Calculated properties

PBEsol run on rhombohedral KRhSe2 in R3m finished: θD from elastic constants = 270.0 K
PBEsol run on cubic Hf3In in Pm-3n finished: Poisson's ratio (Voigt–Reuss–Hill average) = 0.275, speed of sound (longitudinal, polycrystalline) = 3.919 km s⁻¹, vt (polycrystal) = 2.183 km s⁻¹, θD from elastic constants = 262.4 K
N12 run on cubic AgCdIrH6 in F-43m (remark: without LO-TO splitting) finished: highest Γ-point phonon frequency = 2066 1/cm
PBEsol+DMFT run on rhombohedral nickel(II) telluride (NiTe) in R-3m finished: highest long-lived on-site d-electron moment in the paramagnetic (PM) phase = 0.059 μB, largest instantaneous d-electron local moment = 0.980 μB, quasiparticle mass enhancement = 1.231